Computed values

When Ag7Cu (space group P4/mmm, #123) is calculated with r2SCAN+rVV10, the crystallographic density Dx is 10.44 g/cc, the energy above the convex hull of competing phases is 34 meV/atom, the E_coh is 3.25 eV atom⁻¹ and the N(EF) is 0.26 per eV per atom.